Within r²SCAN, a Mg atom occupying a Bi lattice site (3-fold site) in Bi₄As₃ in R-3m (site fraction 1/16) (remark: doubtful) is found to have a substitution energy of -0.86 eV.

Within r2SCAN+rVV10, an As atom occupying a Sn lattice site in antiperovskite Sr₃SnO in Pm-3m (site fraction 1/7) is found to have a substitution energy of -0.10 eV.

A Si atom occupying a Sn lattice site (site 1 of 2) in YRu₄Sn₆ in I-42m (site fraction 1/18) was studied in r²SCAN, where its substitution energy equals -0.20 eV.

An As atom occupying a Sn lattice site in inverse perovskite Ca₃SnO (site fraction 1/8) was studied in r2SCAN+D3(BJ)-ATM (remark: doubtful), where its substitution energy equals -0.41 eV.

Within HSE06, a Ru atom occupying an Au lattice site in purple plague (gold dialuminide) in Fm-3m (site fraction 1/8) is found to have a substitution energy of 0.07 eV.

Within r²SCAN, Rh substituting for Os in Li4OsH6 in R-3c (1 in 4) is found to have a substitution energy of 0.81 eV.

Within LDA, a Ce atom occupying a Zr lattice site in rock-salt zirconium(IV) carbide in Fm-3m (site fraction 1/16) (remark: doubtful: it includes the strain energy of another functional's geometry) is found to have a substitution energy of 2.80 eV.

An Er atom occupying a Sr lattice site in Ruddlesden-Popper distrontium titanate in I4/mmm (site fraction 1/10) was studied in SevenNet-0 (machine-learned potential), where its substitution energy equals -0.92 eV.

An Ag atom occupying a Pd lattice site (4-fold site) in Sr₂PtPd₃Si₄ in C222 (site fraction 1/9) was studied in r²SCAN, where its substitution energy equals 1.44 eV.

A Zn atom occupying a Mg lattice site (next to 3 Se and 1 Te) in Mg₂Cd₄Se₅Te in P3m1 (site fraction 1/8) was studied in PBEsol, where its substitution energy equals 1.25 eV.

Within r2SCAN+rVV10, Ge substituting for Ga in Ga2S3 in I41md (1 in 16) is found to have a substitution energy of 2.26 eV.

Within rev-vdW-DF2, a Hf atom occupying a Sr lattice site in BaSr₂O in Fd-3m (site fraction 1/16) (remark: doubtful: it includes the strain energy of another functional's geometry) is found to have a substitution energy of 0.30 eV.